[DFT-LDA] C3H7NO2 (P-1), at 1 GPa: effective mass of electrons = 2.42 mₑ